First-principles data

CH₂CHCH* on Mo(110) by rev-vdW-DF2 => minimum adsorbate–surface C–Mo distance 2.17 angstrom, minimum adsorbate–surface H–Mo distance 2.04 angstrom, r_max(C–H), adsorbate-internal bonds 1.15 angstrom, length of the longest C-C bond within the adsorbed species 1.45 angstrom